At the r2SCAN level, S replacing N (next to 3 Mo and 3 Ti) in TiMo3N4 (P-6m2) (6.25% S substitution) shows a density of states within about 0.4 eV of the Fermi energy of 0.365 states/eV per atom.
According to PBE, Cu replacing Co in C1b MnCoSb (1 out of 8) has a density of states within about 0.4 eV of the Fermi energy of 0.559 states/eV per atom, a total spin moment per cell of 26.03 μB and a maximum local spin moment of 3.404 μB.
According to PBEsol, I replacing Te in RhTe2 (rhodium ditelluride) (Pa-3) (1 out of 16) has a density of states within about 0.4 eV of the Fermi energy of 0.616 states/eV per atom.
At the PBEsol level, Ga replacing Co in HfCoNiSi2 (I-4m2) (1 out of 5) shows a density of states within about 0.4 eV of the Fermi energy of 0.573 states/eV per atom.
According to PBEsol, LiFeP (P4/nmm) has a density of states within about 0.4 eV of the Fermi energy of 0.501 states/eV per atom.
At the PBE level, a neutral H interstitial in MnP-type tungsten phosphide (periodic cell with 32 atoms) shows a density of states within about 0.4 eV of the Fermi energy of 0.473 states/eV per atom.
At the PBE level, a neutral Fe vacancy in C15 HfFe2 (Fd-3m) (24-atom cell) shows a density of states within about 0.4 eV of the Fermi energy of 0.897 states/eV per atom, a spin polarisation near the Fermi level of -9.13 %, a total spin moment per cell of 21.91 μB and a maximum local spin moment of 1.873 μB.
At the PBEsol level, the MnP-type palladium monogermanide (010) surface (Pnma) (7.1-Å-thick slab) shows a density of states within about 0.4 eV of the Fermi energy of 0.427 states/eV per atom.
At the PBE+D3(BJ) level, Cl replacing S in Janus PtSSe (P3m1) (25% Cl substitution) shows a density of states within about 0.4 eV of the Fermi energy of 0.323 states/eV per atom.
According to LAK, Zn replacing Pd in IrPdGe (P4/nmm) (1 out of 8) has a density of states within about 0.4 eV of the Fermi energy of 0.436 states/eV per atom.
At the LDA level, Li2Pt3B (P4332) shows a density of states within about 0.4 eV of the Fermi energy of 0.377 states/eV per atom.
According to PBE, a neutral Si vacancy in MoCoSi (F-43m) (24-atom cell) (remark: doubtful) has a density of states within about 0.4 eV of the Fermi energy of 0.725 states/eV per atom.